According to r²SCAN, B on the Si sublattice at the coincidence-site interface of B20 CoSi(001) and O-terminated α-quartz SiO2(0001) (substituting on the most compressed Si site, one solute atom per 1.54 nm², matched at 8:7 surface cells, rotated by 0°, SiO2 strained by 2.9% and 1.8%) (remark: not checked against measurements; an idealized interface, with no sites tried inside the SiO2; the partner has distorted; the host has moments that may be an artifact; the interface was relaxed in a higher electronic state) has a segregation energy from a substitutional site in bulk CoSi (negative if bound) of -0.71 eV.